{"compound": "H-terminated Si(110)", "system": "reaction GeCl2(g) + H* → GeHCl2* (insertion in a surface bond) at a surface Si atom, 1.25 nm² cell", "method": "ωB97M-V//r2SCAN+rVV10 with a CCSD(T) cluster correction", "remark": "not checked against measurements", "pre-reaction adsorption energy, negative when bound [eV]": -0.45, "energy of reaction, from isolated reactants to product [eV]": -0.91}